{"compound": "MgCd3S3Se", "space_group": "Pm", "method": "PBEsol", "volume [Å³/atom]": 25.0}
{"compound": "Ni4Mn4Fe", "space_group": "I4/mmm, tetragonal", "method": "MACE-MPA-0 (machine-learned potential)", "remark": "not the ground state", "formation energy [eV/atom]": -0.02}
{"compound": "GaTiSb", "space_group": "P4/nmm, tetragonal", "method": "r2SCAN+SOC", "density of states within about 0.4 eV of the Fermi level [states/eV per atom]": 0.742}
{"compound": "ZnSc2Nb3", "space_group": "P4/mmm, tetragonal", "method": "r²SCAN", "calculated band gap [eV]": 0.00}
{"compound": "Li3SO4F", "space_group": "P-43m, cubic", "method": "r²SCAN", "remark": "doubtful", "hole mass (harmonic mean over directions) [m_e]": 5.449}
{"compound": "Ba2GeO4", "space_group": "I4/mmm", "system": "+2% uniaxial strain along [001]", "method": "r²SCAN", "calculated smallest direct gap [eV]": 3.444}
{"compound": "GaFe2V", "space_group": "Fm-3m, cubic", "method": "PBEsol", "elastic constant C44 [GPa]": 140.4, "Poisson's ratio (Hill average)": 0.272, "longitudinal speed of sound in a polycrystal [km/s]": 7.045, "transverse speed of sound in a polycrystal [km/s]": 3.942, "elastic Debye temperature [K]": 583.1}
{"compound": "Zr4S5Se3", "space_group": "Pm, monoclinic", "method": "rVV10", "remark": "without LO-TO splitting", "highest zone-center phonon [cm-1]": 314}
{"compound": "SnGaK", "space_group": "P63/mmc, hexagonal", "method": "HSE06", "formation energy [eV/atom]": -0.22}
{"compound": "MgTiN2", "space_group": "R-3m", "method": "B3PW91", "calculated smallest direct gap [eV]": 2.908}
{"compound": "Hg2CdS3", "space_group": "Cc, monoclinic", "method": "Stillinger-Weber (force field)", "lowest optical phonon at the zone centre (negative if imaginary) [cm⁻¹]": 63.82}
{"compound": "Pd2InGa", "space_group": "Fm-3m", "method": "SCAN", "calculated band gap [eV]": 0.00}
{"compound": "AlB2As3", "space_group": "P3m1, trigonal", "method": "r²SCAN", "volume [Å³/atom]": 16.6}
{"compound": "VZnAgO4", "space_group": "I-4, tetragonal", "system": "+1.6% biaxial strain in the (100) plane", "method": "HSE06", "calculated band gap [eV]": 3.97}
{"compound": "TaSi4C3Ge2", "space_group": "Cm", "method": "HSE12", "volume [Å³/atom]": 14.1}
{"compound": "Cd4SbAsCl2", "space_group": "I-4, tetragonal", "method": "HSE06", "calculated smallest direct gap [eV]": 1.339}
{"compound": "cubic TiO2", "space_group": "Fm-3m, cubic", "method": "HSE06", "formation energy [eV/atom]": -2.90, "lab value": "TiO2 (phase not stated): formation enthalpy -944.7 kJ/mol (298 K)"}
{"compound": "wurtzite CdSe", "system": "+2% uniaxial strain along [1-100]", "method": "r²SCAN", "calculated band gap [eV]": 1.04, "lab value": "unstrained CdSe (P63mc): band gap 1.8 eV (0 K)"}
{"compound": "Ca2AsPS6", "space_group": "R3, rhombohedral", "system": "-0.5% biaxial strain in the (0001) plane", "method": "MACE-MPA-0+D3(BJ) (machine-learned potential)", "energy relative to the unstrained cell [meV/atom]": 0.303, "mean in-plane stress, positive in tension [GPa]": -0.427}
{"compound": "BiAgFr2Cl6", "space_group": "Fm-3m, cubic", "method": "PET-MAD-S 1.6 (machine-learned potential)", "shear modulus (Hill average) [GPa]": 11.92, "Young's modulus (Hill average) [GPa]": 31.51, "elastic constant C11 [GPa]": 54.92, "elastic constant C12 [GPa]": 16.59, "elastic constant C44 [GPa]": 8.59, "Poisson's ratio (Hill average)": 0.321}
{"compound": "Ga2NiY", "space_group": "R-3m, rhombohedral", "method": "PET-OMat-S (machine-learned potential)", "shear modulus (Hill average) [GPa]": 44.04, "Young's modulus (Hill average) [GPa]": 113.3, "elastic constant C11 [GPa]": 179.7, "elastic constant C12 [GPa]": 74.27, "elastic constant C13 [GPa]": 44.54, "elastic constant C33 [GPa]": 130.2}
{"compound": "BeCdSn2SbAs3", "space_group": "Cm", "system": "-3.6% biaxial strain in the (001) plane", "method": "r2SCAN+D3(BJ)", "volume [Å³/atom]": 25.1}
{"compound": "InCd2LiSe2S2", "space_group": "Fmm2, orthorhombic", "method": "PET-OMat-S+D3(BJ) (machine-learned potential)", "bulk modulus [GPa]": 44}
{"compound": "GaAl2BaSi", "space_group": "I4mm, tetragonal", "method": "PBEsol", "volume [Å³/atom]": 21.3}